First-principles data

Q: What does r2SCAN give for TlMoOCl4 [C2] (uniaxially strained by +1% along [001])?
A: The maximum site-projected spin moment is 0.851 Bohr magnetons.

Task: estimate the GAM result for NiSr3O4 [R-3c] (lattice fixed to that of Ba3NiO4).
Answer: maximum site-projected spin moment 1.297 Bohr magnetons